PET-OMat-S (machine-learned potential) predicts that Ni2Cu2RhTi (Imm2, orthorhombic) (1 + 1 superlattice) has a bulk elastic modulus of 185 GPa.

PET-OMat-S (machine-learned potential) gives TiCo2Si2 (I4/mmm, tetragonal) a bulk elastic modulus of 174 GPa.